At the HSE06 with spin–orbit coupling level, the Ge–SiGe (Ge content 31.25%) heterointerface, (001) orientation, at the in-plane lattice constant of Si0.125Ge0.875 shows a ΔEc (Si0.6875Ge0.3125 relative to Ge) of -0.497 eV, a ΔEv (Ge relative to Si0.6875Ge0.3125) of 0.439 eV, a theoretical band gap of Ge of 0.707 eV and a theoretical band gap of Si0.6875Ge0.3125 of 0.649 eV.